BaFe2(PO4)2 (P1), (001) surface, ending in Fe over 3 O, from the bulk band edges; DFT-HSE06; electron affinity (EA) 2.00 eV
pyrite-type silicon diphosphide, dilute substitutional B impurity at the P site (BP); DFT-r2SCAN; solution energy E$_{sol}$ at solute saturation 2.64 eV; volume change -6.0 Å³ per solute atom
Zn$_{0.491}$Cd$_{0.509}$S (F-43m, no. 216), randomly substituted solid solution; DFT-r2SCAN; volume per atom 22.3 Å^3/atom
bixbyite In2O3 (Ia-3), N on O's site next to a vacancy of In; DFT-HSE06; total magnetisation (charge state +4) 0 Bohr magnetons; total magnetisation (charge state +2) 0 Bohr magnetons; total magnetisation (charge state 0) 2 Bohr magnetons
ZnSn0.375Ge0.625As2 (I-42d), random alloy; r2SCAN+rVV10; volume per atom 23.3 Å^3/atom
YTi$_{0.25}$V$_{0.75}$O$_3$ (Pnma, no. 62), randomly substituted solid solution; r2SCAN+U; volume per atom 11.4 Å^3/atom
(10-11)-oriented ordered Zr$_{0.75}$Ti$_{0.25}$Zn$_2$ surface (R3m, no. 160), outermost layer Zr, subsurface 3 Zn, Zr, Zn and Ti and, on the other side, outermost layer Zn, subsurface Zr, 3 Zn and Ti; DFT-r2SCAN; average surface formation energy 1.70 J m-2; directionally averaged mean tensile surface stress f 1.5 N/m
AgCuCdSiTe4 (I-4), Sr on Ag's site; DFT-HSE06; (+/0) defect level above the top of the valence band 1.15 eV; (+/0) defect level below the bottom of the conduction band 0.01 eV
monoclinic zirconium oxide, Sr-H pair (Sr$_{Zr}$–H$_{i}$); DFT-HSE06 (remark: the host may rearrange around Sr_Zr–H_i(+2); a lower state of Sr_Zr–H_i(+2) may be missing); total magnetisation (charge state +2) 1 Bohr magnetons
Y5PTe5 (C2/m), (001) surface, ending in Te over Te and Y; r2SCAN+rVV10; electron work function 5.11 eV
Y3Pd2Si3 (Cmcm), (010) surface, ending in 2 Y over 2 Si; DFT-r2SCAN; outward relaxation of surface Y atoms relative to the slab center -0.15 Å
Sn$_2$P$_2$O$_7$ (tin(II) diphosphate) (C2/c, no. 15); r2SCAN+rVV10; layer exfoliation energy 17.4 meV/Å²; exfoliation energy E$_{exf}$ 44 meV/atom; single-layer ionization energy (IE) 6.32 eV
(10-10)-oriented YbRhSn surface (P-62m, no. 189), outermost layer Yb, subsurface Rh; DFT-r2SCAN; outward relaxation of surface Yb atoms relative to the slab center -0.12 Å
wurtzite aluminium nitride, Be-Mg pair (BeAl–MgAl); DFT-r2SCAN; (+/0) defect level above the top of the valence band -0.22 eV; (0/-) defect level above the top of the valence band 0.27 eV; (-/2-) defect level above the top of the valence band 1.20 eV
(100)-oriented VSiO(PO$_4$)$_2$ surface (P4/ncc, no. 130), outermost layer half a layer of O, subsurface P, half a layer of O, O, O, VSiO, O, O, 2 O, P, P, 2 O and O; r2SCAN+U; surface formation energy 0.85 J m-2
ilmenite-type ZnSnO3 (R-3), Li on Zn's site, in the growth that favours it most; r2SCAN with HSE06 band edges (remark: further charges may be stable); ΔE$_f$(q = +1) with the Fermi energy at the VBM 2.54 eV; ΔE$_f$(q = 0) with the Fermi energy at the VBM 2.07 eV; ΔE$_f$(q = -1) with the Fermi energy at the VBM 2.89 eV
LaInGeS4 (P21), N on S's site, site 2a at 0.01 0.26 0.78, in the growth that favours it most; r2SCAN+rVV10 with HSE06 band edges; ΔE$_f$(q = +1) with the Fermi energy at the VBM 1.22 eV; ΔE$_f$(q = -1) with the Fermi energy at the VBM 2.93 eV
(001)-oriented Sr$_5$Pd$_2$In surface (I4/mcm, no. 140), outermost layer In, subsurface 2 Sr and, on the other side, outermost layer 2 Sr, subsurface SrPd$_2$; DFT-r2SCAN; average surface formation energy 0.66 J m-2; directionally averaged mean tensile surface stress f -0.1 N/m
Sn$_2$O(SO$_4$) (ditin(II) oxide sulfate) (P-42$_1$c, no. 114), substitutional N impurity at the O site (NO), site 8e at 0.17 0.19 0.65, in the growth that favours it most; r2SCAN with HSE06 band edges (remark: further charges may be stable); ΔE$_f$(q = +1) with the Fermi energy at the VBM 2.10 eV; ΔE$_f$(q = 0) with the Fermi energy at the VBM 3.29 eV; ΔE$_f$(q = -1) with the Fermi energy at the VBM 4.37 eV
Bi$_2$Si$_3$O$_9$ (P6$_3$/m, no. 176); r2SCAN with HSE06 band edges; p-type Fermi-level pinning energy relative to the valence band maximum 0.70 eV; depth of the n-type pinning level below E$_C$ 0.76 eV
(101)-oriented YAuAl$_3$ surface (I4mm, no. 107), outermost layer half a layer of Y, subsurface Al; DFT-r2SCAN; average surface formation energy 1.44 J m-2; directionally averaged mean tensile surface stress f 0.9 N/m
(101)-oriented Ba$_2$Bi$_3$ surface (Immm, no. 71), outermost layer half a layer of Bi, subsurface Ba; r2SCAN+rVV10; surface formation energy 0.54 J m-2
BaSrCuAl (R3m, no. 160); r2SCAN+rVV10; layer strain upon isolation from the bulk 2.5 %; bulk interlayer spacing 8.43 Å; closest interlayer contact distance 4.76 Å
K5AuP2 (P63/mmc), C on P's site; r2SCAN+rVV10 with HSE06 band edges; number of singly occupied orbitals in the +1 charge state 2; number of singly occupied orbitals in the 0 charge state 1
PdTe$_2$ (palladium ditelluride) (Cmce, no. 64); r2SCAN+rVV10; single-layer ionization energy (IE) 4.72 eV; E$_{vac}$ − E$_{CBM}$ (monolayer) 4.49 eV; monolayer thickness between outermost atomic centers 2.80 Å; bulk interlayer spacing 5.51 Å; closest interlayer contact distance 3.40 Å
Nb$_2$B$_3$ (Cmcm, no. 63), silicon dissolved at low concentration; DFT-r2SCAN (remark: it replaces B; with a chemical potential of -0.56 eV for the replaced atom); enthalpy of solution from the pure element 1.20 eV
Y$_3$ScO$_6$ (Ia-3, no. 206), H interstitial defect (H$_{i}$), in the growth that favours it most; r2SCAN with HSE06 band edges (remark: further charges may be stable); ΔE$_f$(q = +1) with the Fermi energy at the VBM -2.04 eV; ΔE$_f$(q = -1) with the Fermi energy at the VBM 4.82 eV
Na$_4$CdU$_3$N$_8$ (R-3m, no. 166), substitutional Eu impurity at the Na site (EuNa), site 3a at 0 0 0, in equilibrium with the phases into which the crystal would decompose; r2SCAN with HSE06 band edges (remark: further charges may be stable); defect formation energy with E$_F$ halfway between the VBM and CBM -0.07 eV
diamond cubic elemental silicon, Pt-C pair (Pt$_{Si}$–C$_{i}$); DFT-HSE06 (remark: Pt_Si–C_i can rearrange into a lower defect; at or just beyond a band edge in HSE06); (-/2-) defect level above the top of the valence band 1.16 eV; (-/2-) defect level below the bottom of the conduction band -0.02 eV
(010)-oriented Co$_3$Ni$_7$ surface (C2/m, no. 12), outermost layer Co$_3$Ni$_7$, subsurface Co$_3$Ni$_7$; DFT-r2SCAN; outward relaxation of surface Co atoms relative to the slab center 0.00 Å; outward relaxation of surface Ni atoms relative to the slab center -0.06 Å
LuTaO4 (I41/a), W on Ta's site; DFT-HSE06; (+/0) defect level above the top of the valence band 3.87 eV; (+/0) defect level below the bottom of the conduction band 2.14 eV; (0/-) defect level above the top of the valence band 4.46 eV; (0/-) defect level below the bottom of the conduction band 1.55 eV
(110)-oriented SrMg$_2$MnN$_4$ surface (Pmn2$_1$, no. 31), outermost layer Sr, subsurface N; DFT-r2SCAN; electron work function 2.14 eV